Simulation summary

At the r²SCAN+U level, Ho2Mn2O7 (P21) shows a V/N of 10.9 Å3/atom. According to r²SCAN+rVV10, Sb₄Se₃S₃ (P2₁/m) has a formation energy of -0.30 eV per atom. At the DFT-HSE06 level, Al₂CS (P-3m1) shows a calculated bandgap of 3.36 eV. According to DFT-r2SCAN, a neutral missing Cu atom (VCu) in Rb₃Y₄Cu₆O₄I₁₃ (Pmma) (Cu-rich limit) has an E_form of -0.02 eV. According to DFT-PBEsol, KTa₂W₂N₅ (P-6m2) has a G of 166 GPa and a Young's modulus of elasticity of 412 GPa. According to the study of adsorption in HSE06+D4 (starting from r²SCAN's structures), a (01-12)-oriented Ag₃CrF₆ surface (R-3c) has a ΔE_ads(CO) at the HSE06-D4 level of -0.85 eV. At the r²SCAN+rVV10 level, Li2CdGeSe4 (I-42m) shows a bulk modulus of 39 GPa. At the r²SCAN+rVV10 level, La₃AsSe₃ (R3c) shows a volumetric mass density of 6.47 g/cm³, an energy above the convex hull of competing phases of -25 meV/atom and a cohesive energy of 5.64 eV per atom.